Simulation summary

[r2SCAN ΔSCF on r2SCAN+rVV10 geometries] amorphous InGaZnO₄ surface at a coverage of 6.9 OH per nm², surface O atom (bonded to 2 Zn, and to Al of the adsorbate; 0.2 Å below the adsorbate-free surface's top heavy atom) beside the adsorbed product of the step O-AlCl2* + H2O → O-AlCl(OH)* + HCl (earlier: AlCl3 monomer binds at O-H and loses Cl as HCl), coverage = 0.86/nm2 (remark: its lab check passed, but had no case like this; one small patch, and a learned potential made the glass; the surface is metastable, as it has a lower form; the product may have lower forms): O 1s core-level binding energy (CLBE, from the surface's pre-adsorption vacuum level, aligned to one measured peak) = 534.78 eV, E_B(O 1s) − E_B(substrate O 1s) = 0.24 eV, initial-state contribution to the O 1s core-level shift relative to the substrate peak = -0.51 eV, relaxation contribution to the O 1s chemical shift with respect to the substrate peak = 0.75 eV
[LAK + Boltzmann transport with a constant mean free path] V₃GeN in Cmcm, #63, relaxed using the r2SCAN functional, a the shortest axis and b the longest (remark: the same calculation in r2SCAN missed its lab check; a lower, magnetic state may exist): single-band carrier concentration at 295 K from the absolute value of the mean R_H = 4.15 ×10²² cm⁻³, Hall-effect mobility at 295 K per nm of carrier mean free path = 1.26 cm² V⁻¹ s⁻¹
[r2SCAN] Si dangling bond (backed by three N) near the interface of SiO2 on Si3N4 (model 2), 5.4 Å into the amorphous Si3N4 from interface 1, Fermi level at the VBM of amorphous Si3N4, against H2 molecules (remark: one site in one model; the defect moves or rebonds away from this site; not checked against measurements): defect formation energy with the hydrogen-passivated site as the starting structure, charge -1 = 2.01 eV
[harmonic transition-state theory on optB88-vdW//rev-vdW-DF2] reaction RhCp(CO)2* + H* → Rh(CO)2* + CpH* on Rh(111) (remark: the same calculation in rev-vdW-DF2 missed its lab check on barriers; the path may rise further; only an estimate, as no saddle converged): base-10 logarithm of the per-site forward rate constant in s⁻¹ at 200 °C and unit coverages = 8.5, base-10 logarithm of the per-site forward rate constant in s⁻¹ at 300 °C and unit coverages = 9.1, base-10 logarithm of the per-site forward rate constant in s⁻¹ at 400 °C and unit coverages = 9.6, log10 of the site-normalized backward rate constant in s⁻¹ at unit coverages, 300 °C = 9.7